Computed values

crystal & space group & functional & remark & result \\
\hline
cubic nickel & Im-3m & PBE & doubtful: the cell is unstable against strain in DFT & elastic stiffness constant C$_{11}$ 145.0 GPa; elastic stiffness constant C$_{12}$ 214.8 GPa; elastic stiffness constant C$_{44}$ 153.6 GPa \\
trigonal elemental selenium & P3$_1$21 & PBE & - & electron band mass 0.25 m₀ \\